{"formula": "ordered MgTe₀.₅Se₀.₅", "sg": "P4/mmm, tetragonal", "xc": "r²SCAN", "closest Mg–Se contact distance [angstrom]": 2.86, "closest Mg–Te contact distance [angstrom]": 2.86}
{"formula": "Ag₄Zn₂Al₅", "sg": "C2/m, monoclinic", "xc": "r²SCAN", "46 component of the elastic stiffness tensor in Voigt notation [GPa]": -3.6}